Na2Mn2As2O7(AsO4) (P1), element: Na by r²SCAN+U → energy above rivals once emptied of Na 50 meV per atom
NaSrFeF₆ (No. 19), element: Na by r²SCAN → energy above rivals once emptied of Na 8 meV per atom
beta-NaMnO₂, element: Na by r²SCAN+U → energy above rivals once emptied of Na 193 meV per atom
Na₂SrCo(PO₄)₂ (No. 14), element: Na by r²SCAN → energy above rivals once emptied of Na 37 meV per atom
Na₂Mn(SO₄)F₂ (No. 12), element: Na by r²SCAN → energy above rivals once emptied of Na 10 meV per atom
NaFeGaF₆ (No. 102), element: Na by r²SCAN → energy above rivals once emptied of Na 45 meV per atom